1. SnGe₈Si₃ (Cm), neutral Ge monovacancy (site 6 of 8), 24-atom cell, chemical potentials of the pure elements: DFT (r2SCAN) (remark: doubtful: a label or description may not fit the structure that was computed) defect formation energy 2.50 eV
2. VWS₃Se (Imm2): MS0 density of states within about 0.4 eV of the Fermi level 0.111 states/eV per atom, spin polarisation near the Fermi level -50.44 %, largest spin moment on one atom 1.086 μB
3. titanium vanadium molybdenum carbide (Ti₂VMoC₄) (R3m), Nb-on-Ti substitution (site 1 of 2), 1 of 8 replaced: hybrid DFT (HSE06) (remark: doubtful: the cell isn't fully relaxed) density of states within about 0.4 eV of the Fermi level 0.213 states/eV per atom
4. Sr-Au-Ag compound SrAu₂Ag₂ (I4/mmm), (100) face, d_slab = 4.1 Å: DFT (PBEsol) work function 3.82 eV
5. Pt-Ni-Al compound Pt₃NiAl₄ (P4/mmm): MACE-MPA-0 (machine-learned potential) (remark: doubtful: it relaxed to a cell whose proportions differ from the given one's by over 8%) energy of formation -0.87 eV/atom
6. magnesium tin telluride (MgSn₅Te₆) (C2/m), Au-on-Sn substitution (site 2 of 3), 1 of 15 replaced: DFT (r2SCAN) lattice constant a 7.683 Å, lattice constant b 13.30 Å, lattice constant c 7.686 Å, mean distance from the doped site to its 6 nearest neighbours 3.041 Å, change in volume per atom -2.007 %
7. BAl₃Sb₂As₂ (Cmm2): DFT (r2SCAN) volume 23.4 Å³/atom
8. Mg-Rh-Ag compound Mg₃RhAg₂ (P3̄m1): TM density of states within about 0.4 eV of the Fermi level 0.331 states/eV per atom
9. Ni (Fm-3m), Hf substituting for Ni, 1 in 27: PBEsol+DMFT largest lasting moment of a d shell in the paramagnet 0.310 μB, largest instantaneous moment of a d shell 1.042 μB
10. iron nickel silicide (FeNi₁₄Si) (P4/mmm), neutral Ni monovacancy (site 3 of 5), calculated in a cell of 32 atoms: DFT (r2SCAN) mean outward shift of the defect site's first shell of neighbours -0.018 Å, largest shift of a host atom 0.028 Å
11. Sr-Mg-In compound Sr₃MgIn (Cmcm): r2SCAN+SOC energy of formation -0.27 eV/atom
12. strontium diiodide (SrI₂) (Pbca): GAM calculated widest gap near the Fermi level 3.812 eV, calculated gap between filled and empty levels 3.812 eV
13. WCrMn4 (F-43m), Sb substituting for Cr, 1 in 4: DFT (r2SCAN) substitution energy 0.63 eV
14. Ta2VC2, (11-20) film, about 9 Å thick (on the ordered crystal's own axes), with Ti for the outermost Ta: hybrid DFT (HSE06) calculated band gap 0.00 eV
15. CdGa2Se2Te2 (P1), neutral Ga vacancy (site 2 of 2), 35-atom cell: r2SCAN+D3(BJ) net spin moment of the cell 1 μB, largest spin moment on one atom 0.316 μB
16. Ca-Rh-Zn compound Ca₃RhZn₃ (P1̄), La-on-Ca substitution (8-fold site), 1 of 12 replaced: DFT (r2SCAN) (remark: doubtful: it includes the strain energy of another functional's geometry) substitution energy -0.42 eV
17. zinc copper oxide (ZnCuO₂) (P4/mmm): vdW-DF-C09 (remark: doubtful: the differences between the cells may be largely numerical noise or rounding) shear modulus (Hill average) 74.63 GPa, Young's modulus (Hill average) 200.2 GPa
18. iridium cobalt silicide (Ir₃CoSi₂) (Pmc2₁), (110) face, d_slab = 10.4 Å: DFT (PBEsol) density of states within about 0.2 eV of the Fermi level 0.754 states/eV per atom, spin polarisation near the Fermi level -9.57 %, largest spin moment on one atom 1.095 μB
19. Cu₂SiSeTe₂ (Cmc2₁): DFT (r2SCAN) calculated band gap 0.49 eV
20. Al₆C₃N₂ (R3̄m), Br-on-N substitution, 1 of 8 replaced: vdW-DF3-opt2 substitution energy 5.22 eV
21. HfB12 (Fm-3m), Ga substituting for B, 2.08% Ga: DFT (LDA) density of states within about 0.4 eV of the Fermi level 0.117 states/eV per atom
22. Ga₅P₂Sb₃ (Imm2): PET-OMAD-S (machine-learned potential) volume 24.7 Å³/atom
23. potassium thallium indium chloride (K₄TlInCl₆) (C2/m): DFT (PBEsol) mean electron mass 0.56 m_e
24. AlIn₂TeSe₂ (Cm): MACE-MPA-0+D3(BJ) (machine-learned potential) bulk modulus 26 GPa
25. NiSeS (R3̄m), ultrathin sheet, number of layers: 1: HSE06+D3(BJ) work function 4.95 eV
26. FeCo6Ga3 (P21/m): DFT (PBEsol) (remark: without LO-TO splitting) top optical phonon 296 cm-1
27. Mg-Zr compound MgZr₃ (Pmmn): PET-OMAD-S (machine-learned potential) energy of formation 0.02 eV/atom
28. Cd₂Mg₂STe₃ (P1), Bi-on-Te substitution (next to 3 Cd and 1 Mg), 1 of 12 replaced: DFT (PBEsol) substitution energy 2.09 eV
29. LaCuO3 (R-3c): SevenNet-0 (machine-learned potential) energy of formation -2.04 eV/atom
30. fluorite-type In₂Au, Hf-on-In substitution, 6.25% Hf doping: DFT (r2SCAN) lattice constant a 6.553 Å, mean distance from the doped site to its 4 nearest neighbours 2.756 Å, change in volume per atom -1.006 %
31. In-Sn compound In₃Sn (Pm3̄m), (111) face, d_slab = 8.1 Å: DFT (LDA) (remark: doubtful) work function 4.16 eV
32. Gd2Ge2O7 (C2/m), (110) surface, 11.1 Å film: hybrid DFT (HSE06) calculated band gap 5.19 eV